Simulation summary

Ta<sub>3</sub>SrO<sub>6</sub> (R3m), barium dopant on a strontium site, 1 in 5 | MS1 | density of states within about 0.4 eV of the Fermi level: 0.376 states/eV per atom